Computed values

| Formula | Case | Method | Remark | log10 of the Mo(110)/SiO<sub>2</sub> uptake rate ratio at 150 °C | log10 of the Mo(110)/SiO<sub>2</sub> uptake rate ratio at 250 °C | log10 of the Mo(110)/SiO<sub>2</sub> uptake rate ratio at 350 °C |
|---|---|---|---|---|---|---|
| clean Mo(110) compared with amorphous SiO<sub>2</sub> with an OH density of 4.1 nm⁻² | initial uptake of dicarbonyl(methylcyclopentadienyl)(nitrosyl)molybdenum after the inhibitor acetylacetone (enol) (100 Pa; a full layer wherever it stays), p<sub>precursor</sub> = 10 Pa | transition-state theory on rev-vdW-DF2//r²SCAN+rVV10 (no better than guessing on published processes) | this method missed its lab check on sticking probabilities; first steps on ideal surfaces, not a film's selectivity; one patch of a glass that a learned potential made; the slab has a lower form; this approach missed its lab check on selectivity; uptake on Mo(110) is rough | -15.7 | -13.3 | -11.7 |